crystal	symmetry	case	functional	remark	average outward movement of the atoms coordinating the defect site [Å]	maximum host-atom displacement [Å]
Nb₂WCN₂	P3m1	neutral vacant Nb site (next to 3 C and 3 N), 24 atoms/cell	DFT (r2SCAN)	-	0.064	0.124
LaSb₂As₃	P6̄m2	neutral vacant Sb site, 24 atoms/cell	DFT (PBE)	-	0.099	0.224
Ge₃Sn₂SiN₈	Pm	neutral vacant Ge site (site 3 of 3), 28 atoms/cell	DFT (PBEsol)	-	0.013	0.527
chalcopyrite-type zinc germanium diphosphide	-	neutral vacant Zn site, 40 atoms/cell	DFT (r2SCAN)	-	-0.152	0.158
InGaAs₂	P3m1	neutral Ga-on-As antisite (next to 1 Ga and 3 In), 32 atoms/cell	DFT (PBEsol)	-	-0.006	0.098
MgZnTe₂	R3m	neutral Te-on-Zn antisite (site 2 of 2), 32 atoms/cell	DFT (r2SCAN)	-	0.283	0.371
GaAlNAs	R3m	neutral vacant Al site, 28 atoms/cell	DFT (PBE)	-	0.558	0.564
alpha-anhydrous beryllium sulfate	-	neutral vacant Be site, 30 atoms/cell	DFT (PBEsol)	-	0.010	0.378
Na₂MgSn	P6₃/mmc	neutral vacant Mg site, biaxially strained by +1.5% in the (0001) plane, cell of 32 atoms	DFT (PBEsol)	-	0.106	0.235
Al₅P₃Sb₂	I4̄m2	neutral vacant Al site (site 1 of 3), 30 atoms/cell	DFT (PBEsol)	-	-0.301	0.536
zinc-blende indium monophosphide	-	neutral vacant P site, 32 atoms/cell	DFT (PBEsol)	-	-0.251	0.251
Sn₂Si₃Ge₅	Cm	neutral vacant Ge site (site 2 of 3), 30 atoms/cell	DFT (r2SCAN)	-	-0.485	1.807
Ga3AlP2As2	R3m	neutral P vacancy (site 2 of 2), 32-atom cell	DFT (PBE)	-	-0.075	0.286
CaV₂O₆ (calcium metavanadate)	C2/m	neutral vacant O site (site 3 of 3), 27 atoms/cell	DFT (PBE)	-	0.303	0.305
ZrPtSi2	Pmc21	neutral Pt vacancy, 32-atom cell	DFT (PBEsol)	-	-0.051	0.145
MgNiO₂	C2/m	neutral vacant O site (next to 2 Mg and 4 Ni), 24 atoms/cell	DFT (PBE)	doubtful	-0.041	0.121
Ni₃IrSi₄	Pm	neutral Si-on-Ni antisite (site 1 of 3), 32 atoms/cell	DFT (PBEsol)	-	0.044	0.272
La2SSe2	P-6m2	neutral S-on-Se antisite, 35-atom cell	DFT (PBE)	-	-0.066	0.379
Pb₂SeTe	P4mm	neutral vacant Pb site (next to 4 Se and 2 Te), 32 atoms/cell	DFT (r2SCAN)	-	0.061	0.128
mixed-valence perovskite CsAuCl₃	-	neutral vacant Cl site (site 1 of 2), 30 atoms/cell	DFT (PBEsol)	-	0.004	0.526
Cd₃ZnS₂Se₂	P3m1	neutral vacant S site (next to 1 Cd and 3 Zn), 32 atoms/cell	DFT (r2SCAN)	-	-0.001	0.859
Ge5Si	Cm	neutral Ge vacancy (next to 2 Ge and 2 Si), 30-atom cell	DFT (PBE)	-	-0.270	0.365
MgZnGe₂O₆	R3	neutral Zn-on-Ge antisite (site 2 of 2), 40 atoms/cell	DFT (PBEsol)	-	0.090	0.138
Cu₂In₂S₃Se	C2	neutral Se-on-S antisite (site 2 of 2), 32 atoms/cell	DFT (PBEsol)	-	0.105	0.167
W₂MoGe₂Si₄	Fmm2	neutral Ge-on-Si antisite (next to 1 Ge, 3 Mo, 4 Si and 2 W), 27 atoms/cell	DFT (r2SCAN)	-	0.023	0.031
Al3InN4	P-43m	neutral In vacancy, 32-atom cell	DFT (PBEsol)	-	0.032	0.041
Sn₃GeO₈	Cmmm	neutral Ge-on-Sn antisite (site 1 of 2), 48 atoms/cell	DFT (PBEsol)	-	-0.117	0.122
PdSeS	P21/c	neutral Pd vacancy (site 2 of 2), 24-atom cell	rev-vdW-DF2	-	0.046	0.180
In₅P₄Sb	Cm	neutral vacant P site (site 1 of 4), 30 atoms/cell	DFT (PBE)	-	-0.256	0.376
HfNbS₄	P3̄m1	neutral vacant S site (next to 3 Nb), 24 atoms/cell	PBE+D3(BJ)	-	0.330	0.361
SnGe₃Se₄	Pm	neutral vacant Se site (site 4 of 4), 32 atoms/cell	rev-vdW-DF2	-	-0.436	0.486
LiPd₇	Fm3̄m	neutral vacant Pd site (next to 12 Pd), 32 atoms/cell	DFT (r2SCAN)	-	-0.050	0.050